DFT results

We ran HSE06 + one-dimensional multiphonon theory on a vacancy on the Ti sublattice in rutile titanium dioxide (spin state with total moment 1 μB for defect charge -3 and 0 μB for defect charge -4) (remark: one charge is never the lowest (negative U); an unsure charge correction; depends on the cell's size; the host also self-traps holes; from an extrapolated curve; other routes probably dominate; such values missed their lab check badly, and real capture can be far faster) and found that its hole capture cross section by direct multiphonon emission at 300 K for the defect in charge state -4 is 4.3e-17 cm², its hole capture cross section by direct multiphonon emission at 150 K for the defect in charge state -4 is 6.8e-19 cm², its hole capture cross section by direct multiphonon emission at 450 K for the defect in charge state -4 is 2.8e-16 cm², its direct multiphonon hole capture coefficient at 300 K for the defect in charge state -4 is 3.1e-10 cm³/s and its apparent activation energy Eσ for hole capture at charge -4, from the cross-section near 300 K is 0.14 eV.

We ran r2SCAN on C on Si's site at the Si core of the basal 90° Shockley partial in silicon carbide [P63mc] (4H polytype, Burgers vector 1/3⟨1-100⟩, line along ⟨11-20⟩, glide plane (0001), core structure: glide set, with the double-period reconstruction, one defect per 12.3 Å of line) (remark: not checked against measurements) and found that its charge transition level ε(+2/0) at the dislocation core, relative to the bulk VBM is 0.59 eV.

We ran DD-RSH-CAM on a substitutional Cd impurity at the Mo site in 2H-molybdenum diselenide and found that its closest cadmium–selenium distance, charge state -2 is 2.69 angstrom and its off-centre displacement of the Cd atom at charge -2 is 0.09 angstrom.

When RhCl(PF3)2(ads) on Al-precovered Rh(211) with an Al areal density of 5.6 × 10^14 cm⁻² (1.78 nm² surface supercell) is calculated with rev-vdW-DF2 (remark: this method missed its lab check on clean surfaces; an adsorbed state may be short-lived; it may split as it lands), the E_ads (negative if bound) is -3.88 eV.

When a Zn atom (bonded to 4 O; 3.91 Å from the defect) at interstitial H (charge +1; as a hydroxyl; nearest metals Ga at 2.3 Å, Zn at 2.4 Å, Ga at 2.4 Å, Ga at 2.6 Å and Zn at 2.7 Å) in amorphous Ga-Zn mixed oxide with a molar Ga-to-Zn ratio of 1:2 is calculated with LAK on r2SCAN geometries (remark: such values missed their lab check; a learned potential made the glass), the ⁶⁷Zn quadrupole coupling C_Q (eQV_zz/h) is 43.5 MHz.

When Nb in place of one Si atom in the top plane of the Ru/Si-terminated CsCl-type RuSi(110) surface is calculated with rev-vdW-DF2 (remark: this method missed its lab check on pure metals), the Nb-for-Si substitution energy vs. solid niobium and silicon is 0.52 eV and the impurity segregation energy, E(this site) − E(same site type 4.2 Å deep) is -0.03 eV.

When a defect pair of an interstitial H atom and a substitutional Ti impurity at the Hf site in m-hafnium oxide (charge 0, C1 symmetry, atom: the defect's H, with 1 O and 1 Ti as neighbours) is calculated with r2SCAN, the Einstein frequency along the stiffest axis (all other atoms fixed) is 3243 cm⁻¹, the Einstein-oscillator wavenumber ν̃_E for one atom vibrating along its second-stiffest axis in an otherwise rigid lattice is 916 cm⁻¹ and the Einstein wavenumber along the softest principal axis (all other atoms fixed) is 832 cm⁻¹.

When one H2O molecule in non-crystalline In2O3 (at rest in the deepest energy well of a single cell, centered 1 Å from the closest atom of the undisturbed matrix, with a closest contact of 1.32 Å between H and O) is calculated with r2SCAN+rVV10 (remark: a learned potential made the glass; bonds of the glass change; for the intact gas, which may also react with the glass), the total Bader charge of the molecule is -0.04 e, the greatest distance between bonded atoms of the molecule is 1.058 angstrom, the maximum displacement d_max of any glass atom is 1.41 angstrom, the strain energy E_strain of the host glass is 1.16 eV and the residual strain energy after gas removal is 0.41 eV.

When a Zn atom (bonded to 4 O; 3.99 Å from the defect) (the higher in coupling of 2 such) at an O vacancy with one H 3.0 Å away (charge -1; as H on metal; the missing O was bonded to 1 In and 3 Zn; the metals nearest to the vacant site are Zn at 1.4 Å, Zn at 1.5 Å, In at 2.1 Å, Zn at 2.5 Å and Zn at 3.2 Å) in amorphous In-Zn mixed oxide with a molar In-to-Zn ratio of 1:3 is calculated with LAK on r2SCAN geometries (remark: such values missed their lab check; a learned potential made the glass; it may ionize in a larger cell; metals trap two of the electrons, and in HSE06 such forms are almost never as stable as charge +1), the ⁶⁷Zn quadrupole coupling C_Q (eQV_zz/h) is 29.2 MHz.

When Pb on Ge's site at the perfect screw dislocation in germanium [Fd-3m] (Burgers vector 1/2⟨110⟩, line along ⟨110⟩, core structure: glide set, reconstructed with a double period, one defect per 16.1 Å of line) is calculated with HSE06 on r2SCAN geometries (remark: not checked against measurements; an electronic state is unsure), the ground-state charge of the core-segregated defect, Fermi level 48% of the gap above the valence band edge is 0.00 e and the ground-state charge of the defect in bulk material away from the dislocation, Fermi level 48% of the gap above the valence band edge is 0.00 e.

We ran rev-vdW-DF2 on the reaction IrCp(CO)2* → IrCp(CO)* + CO* on Ir(100) (remark: this method puts whole depositions too far uphill; an adsorbate's ring lies on the surface, and has nearly left its metal) and found that its reaction energy with each species adsorbed separately is -0.41 eV.

When AlH3(N(CH3)3) adsorbed on Al/Sc-terminated Al3Sc(111) precovered with 5.2 I per nm² (1.16 nm² surface supercell) is calculated with RPBE//rev-vdW-DF2 (remark: the same calculation in rev-vdW-DF2 missed its lab check on clean surfaces; the layer rearranges into a higher form than its reference, and a lower one may exist), the E_ads (negative if bound) is 0.16 eV.